CdZnSe₂ (space group I4̄2d, No. 122)
functional: Stillinger-Weber (force field)
V/N: 25 A^3/atom

YScAlN₃ (space group P3m1, No. 156), uniaxially strained by +0.8% along [11̄00]
functional: PET-OMAD-S (machine-learned potential)
lattice thermal conductivity at 300 K, averaged over x, y and z: 7.505 W/mK
κ_L (⊥ c, 300 K): 7.900 W/mK
lattice thermal conductivity κ_L along c at 300 K: 6.714 W/mK
κ_l,avg (300 K, no isotope scattering): 7.506 W/mK

Os₆AlSi (space group P4/mmm, No. 123)
functional: MS-PBEl
E_f: 0.3 eV/atom

CsRbCaFI3 (space group Imm2)
functional: DFT (PBEsol)
V/N: 38 A^3/atom

Ba₄AsSe₂Cl (space group P2/m, No. 10)
functional: GLLB-SC
remark: doubtful
effective mass of electrons: 0.44 m₀

HfNbCr₄ (space group F4̄3m, No. 216), -1.5% biaxial strain parallel to (110)
functional: MACE-MPA-0 (machine-learned potential)
strain energy per atom: 6.088 meV per atom
mean in-plane stress (negative in compression): -4.462 GPa

Mg₂Rh₄ZnSi (space group P4/mmm, No. 123)
functional: vdW-DF3-opt2
DOS within ~0.2 eV of E_F: 0.307 states/eV per atom

Mn₄HgSTe₄ (space group R3m, No. 160)
functional: BLYP
remark: not the ground state
magnetization M: 2.0 μ_B/atom